formula; space group; functional; volume [Å³ per atom]
Cu3Pt12Fe; P4/mmm, tetragonal; r2SCAN meta-GGA; 14.5
Sn7Rh12Sr2; P-6, hexagonal; r2SCAN meta-GGA; 18.6
KPd2Te3; R-3m; r²SCAN+rVV10; 29.2
CuPbF4; I4/mcm, tetragonal; r²SCAN+U; 14.7
BaCaSi2; Amm2; r2SCAN meta-GGA; 28.3
GaAu6Mg5; Immm, orthorhombic; r2SCAN meta-GGA; 17.3
TiRbFrSe3; C2/m, monoclinic; r²SCAN+rVV10; 36.6
MgCaSi2P4; I-4, tetragonal; r2SCAN meta-GGA; 21.2
AlAg2Sr2; Fdd2, orthorhombic; r2SCAN meta-GGA; 27.4
NaI3O8; P-4; r2SCAN meta-GGA; 16.0
IrNa3Br6; P21/c, monoclinic; r²SCAN+rVV10; 25.6
Co4CaSi6; I-42m, tetragonal; r2SCAN meta-GGA; 13.6
GaAg2Sc3; P4/mmm, tetragonal; r2SCAN meta-GGA; 19.5
InAgSc2; P4/mmm, tetragonal; r2SCAN meta-GGA; 21.2
RhMgSr4; C2/c, monoclinic; r2SCAN meta-GGA; 37.9
Cs2(HTe)(SeH); Pm; r²SCAN+rVV10; 35.0
GaAuAgSc; F-43m, cubic; r2SCAN meta-GGA; 17.5
Zr9C2N4; P-3c1; r2SCAN meta-GGA; 14.8
Na3Br2Cl; Immm, orthorhombic; r²SCAN+rVV10; 24.3
AlNi12VTi2; P-6m2, hexagonal; r2SCAN meta-GGA; 11.1
LaScRuO6; P312; r2SCAN meta-GGA; 13.7
MnPd15Sb4; P4/mmm; r2SCAN meta-GGA; 16.0
CaY3Co8P8; P4/mmm; r2SCAN meta-GGA; 13.8
Zn6Co5Mn; Immm, orthorhombic; r2SCAN meta-GGA; 12.4